1. AlInGa4P4As2 in Cm, Se substituting for P (next to 1 Al and 3 Ga), on 1 of 12 sublattice sites: DFT (PBEsol) energy of substitution 0.56 eV